Computed values

| Compound | System | Theory | Remark | Result |
|---|---|---|---|---|
| Co (0001), bare | dicarbonyl(cyclopentadienyl)cobalt adsorbed, 0.84 nm² cell, gas at 10 Pa | transition-state theory on rev-vdW-DF2//r²SCAN+rVV10 | this method missed its lab check on desorption | common logarithm of the fraction of sites occupied by the intact molecule at equilibrium at 250 °C, disregarding reactions 0.0 |
| bare Ru(0001) | reaction [C2H3O2]* + HfCp2Me2 → Me* + [C2H3O2]Hf(C5H5)2Me* (HfCp2Me2 = bis(cyclopentadienyl)dimethylhafnium) at a full inhibitor layer of acetic acid (bound by AcOH → C2H3O2* + ½ H2; 7.6 per nm²), less one molecule per cell,, 1.57 nm² cell | rev-vdW-DF2//r²SCAN+rVV10 | not checked against measurements; a product has no bond to the surface, and might desorb | reaction energy from the separated reactants to the adsorbed products -0.85 eV |
| amorphous HfO2 with 6.7 OH per nm² | reaction Ge2H6 → GeH2(GeH3)* + H*, 1.19 nm² cell | HSE06-D3(BJ)//r²SCAN+rVV10 | not checked against measurements; one patch of a glass that a learned potential made; other bonds change too; the product is barely a minimum | reaction energy from the separated reactants to the adsorbed products 0.69 eV |
| W (110), bare | reaction Hf(NMe2)4 → Hf(NMe2)3* + NMe2* (Hf(NMe2)4 = tetrakis(dimethylamido)hafnium) at a full inhibitor layer of acetone (bound by acetone → C3H5O* + ½ H2; 4.7 per nm²), 1.48 nm² cell, gas at 10 Pa | transition-state theory on optB88-vdW//r²SCAN+rVV10 | not checked against measurements; a structure isn't fully relaxed; from a constrained structure, not a true saddle; with estimated vibrations | log10 of the surface reaction rate constant relative to the adsorbed state, k in s⁻¹, T = 250 °C -25.8 |
| bare Cu(111) | (2,4-dimethylpentadienyl)(ethylcyclopentadienyl)ruthenium adsorbed on a full inhibitor layer of 3-hexyne (bound by hexyne → C6H9* + ½ H2; 2.7 per nm²), less one molecule per cell,, 1.48 nm² cell, gas at 10 Pa | transition-state theory on optB88-vdW//r²SCAN+rVV10 | not checked against measurements; with estimated vibrations | common logarithm of the fraction of sites occupied by the intact molecule at equilibrium at 250 °C, disregarding reactions -5.1 |
| amorphous SiO2 with 4.1 OH per nm², carrying the product of O-H* + Mo(MeCp)(CO)2(NO) → O-Mo(CO)2(NO)* + MeCpH | H2 adsorbed, 1.45 nm² cell | r²SCAN+rVV10 | not checked against measurements; one patch of a glass that a learned potential made; the slab has a lower form | molecular ΔE_ads (negative for binding) -0.31 eV |
| pristine TiN(100) | reaction C8H10N* + H2 → PhNMe2 + H* at a full inhibitor layer of N,N-dimethylaniline (bound by PhNMe2 → C8H10N* + ½ H2; 2.2 per nm²), 1.78 nm² cell, gas at 10 Pa | transition-state theory on optB88-vdW//r²SCAN+rVV10 | r2SCAN+rVV10 missed its lab check on layers' densities and losses | Arrhenius activation energy referenced to the adsorbed state at 250 °C 0.74 eV; log10 of the surface reaction rate constant relative to the adsorbed state, k in s⁻¹, T = 250 °C 2.8; log10 of the reverse rate constant in s⁻¹ at 250 °C 5.1; Arrhenius activation energy for desorption of the gaseous product at 250 °C 1.52 eV; log10 of the first-order rate constant for desorption of the gaseous product in s⁻¹ at 250 °C 4.5; log10 of the reactive uptake coefficient at 250 °C -10.4 |
| (2×1) oxygen-covered Mo(110) surface (½ ML in threefold sites) | bis(ethylcyclopentadienyl)ruthenium adsorbed on a full inhibitor layer of butanethiol (bound by BuSH → C4H9S* + ½ H2; 5.0 per nm²), less one molecule per cell,, 1.82 nm² cell | optB88-vdW//r²SCAN+rVV10 | not checked against measurements; a better pose may have been missed; the reference layer relaxed to a lower form | molecular ΔE_ads (negative for binding) -0.85 eV |
| Si(100)-2×1 fully covered by H–Si–Si–NH2 dimers with the same orientation along the row | reaction N-H* + HfCl4 → N-HfCl3* + HCl at a full inhibitor layer of butanethiol (bound by BuSH + NH2* → C4H9S* + NH3; 3.4 per nm²), less one molecule per cell,, 1.18 nm² cell | optB88-vdW//r²SCAN+rVV10 | not checked against measurements | reaction energy from the separated reactants to the adsorbed products -0.26 eV; reaction energy between isolated reactants and isolated products 0.11 eV |
| dimerized (100) face of Si0.5Ge0.5 (2×1 reconstruction, every dimer atom singly H-terminated) | B2H6 adsorbed, 1.22 nm² cell, gas at 10 Pa | transition-state theory on optB88-vdW//r²SCAN+rVV10 | not checked against measurements; one random arrangement of the alloy | common logarithm of the fraction of sites occupied by the intact molecule at equilibrium at 250 °C, disregarding reactions -8.0 |
| hydroxylated hexagonal La2O3(0001), with 10.0 OH per nm² | reaction Ru(tmm)(CO)3 → Ru(tmm)(CO)2* + CO (Ru(tmm)(CO)3 = tricarbonyl(trimethylenemethane)ruthenium) at a full inhibitor layer of butanethiol (bound by BuSH + OH* → C4H9S* + H2O; 5.8 per nm²), less one molecule per cell,, 1.20 nm² cell | optB88-vdW//r²SCAN+rVV10 | not checked against measurements; from a constrained structure, not a true saddle; the slab has a lower form; the surface has many forms, and lower ones may exist | E_TS − E(separated reactants) 3.04 eV; activation barrier from the adsorbed state 3.90 eV; inhibitor-induced shift in transition-state energy (inhibited minus uninhibited surface, each at its best site) 2.39 eV |
| bare RuO2(110) | reaction HfCl4 → HfCl3* + Cl*, 1.18 nm² cell, gas at 10 Pa | transition-state theory on optB88-vdW//r²SCAN+rVV10 | r2SCAN+rVV10 missed its lab check on sticking probabilities; its electronic state is in doubt; r2SCAN+rVV10's magnetism here may be an artefact | Arrhenius activation energy referenced to the adsorbed state at 250 °C 0.08 eV; log10 of the surface reaction rate constant relative to the adsorbed state, k in s⁻¹, T = 250 °C 11.9; log10 of the reverse rate constant in s⁻¹ at 250 °C 3.4; log10 of the reactive uptake coefficient at 250 °C 0.0 |
| amorphous Al2O3 with 7.2×10¹⁴ OH/cm² | reaction O-H* + MoO2(acac)2 → O-MoO2(acac)* + Hacac (MoO2(acac)2 = bis(acetylacetonato)dioxomolybdenum) at a full inhibitor layer of (dimethylamino)trimethylsilane (bound by SiMe3(NMe2) + H* → SiC3H9* + C2H7N; 2.7 per nm²), less one molecule per cell,, 1.11 nm² cell, gas at 10 Pa | transition-state theory on ωB97M-V//r²SCAN+rVV10 | not checked against measurements; one patch of a glass that a learned potential made; the slab has a lower form; with estimated vibrations | log10 of the reverse rate constant in s⁻¹ at 250 °C 2.7; Arrhenius activation energy for desorption of the gaseous product at 250 °C 0.73 eV; log10 of the first-order rate constant for desorption of the gaseous product in s⁻¹ at 250 °C 10.9; log10 of the reactive uptake coefficient at 250 °C -2.2 |
| Pt (111), bare | tricarbonyl(trimethylenemethane)ruthenium adsorbed on a full inhibitor layer of butanal (bound by butanal → C4H7O* + ½ H2; 5.4 per nm²), 1.67 nm² cell, gas at 10 Pa | transition-state theory on rev-vdW-DF2//r²SCAN+rVV10 | not checked against measurements; the reference layer relaxed to a lower form; with estimated vibrations | common logarithm of the fraction of sites occupied by the intact molecule at equilibrium at 250 °C, disregarding reactions -11.2 |
| amorphous InGaZnO4 with 6.9×10¹⁴ OH/cm² | reaction Hf(NEtMe)4 → Hf(NEtMe)3* + NEtMe* (Hf(NEtMe)4 = tetrakis(ethylmethylamido)hafnium), 2.33 nm² cell | rev-vdW-DF2//r²SCAN+rVV10 | not checked against measurements; one patch of a glass that a learned potential made; the slab has a lower form | reaction energy from the separated reactants to the adsorbed products -1.27 eV |
| clean c-TaN(100), distorted | reaction hexyne → C6H9* + H* (by C-H scission, with the H going to the surface's N; hexyne = 3-hexyne), 1.54 nm² cell | optB88-vdW//r²SCAN+rVV10 | not checked against measurements; a structure isn't fully relaxed; its electronic state is in doubt; other bonds change too; the ideal slab's distortion is peculiar to this cell | reaction energy from the separated reactants to the adsorbed products -1.99 eV |
| amorphous TiO2 with 4.1 OH per nm², carrying the product of O-H* + Mo(NtBu)2(NMe2)2 → O-Mo(NtBu)2(NMe2)* + HNMe2 | reaction Mo(NtBu)2(NMe2)* + H2 → MoH(NtBu)(NHtBu)(NMe2)* (with further changes of bonds), 1.46 nm² cell | r²SCAN+rVV10 | not checked against measurements; one patch of a glass that a learned potential made; other bonds change too; the precursor's own reaction is doubtful | activation barrier from the adsorbed state 0.63 eV; E_TS − E(separated reactants) 0.45 eV; ΔE_rxn (separated reactants → adsorbed products, surface annealed) -0.96 eV |
| amorphous Ta2O5 with 4.7 OH per nm² | reaction O-H* + MoCp2H2 → O-MoH2(C5H5)* + CpH (MoCp2H2 = bis(cyclopentadienyl)dihydridomolybdenum), 1.27 nm² cell | rev-vdW-DF2//r²SCAN+rVV10 | not checked against measurements; one patch of a glass that a learned potential made; the slab has a lower form | reaction energy from the separated reactants to the adsorbed products -0.28 eV; reaction energy between isolated reactants and isolated products 1.01 eV; net reaction energy with reactants and products at infinite separation and the surface annealed 0.90 eV; gaseous product desorption energy 1.29 eV |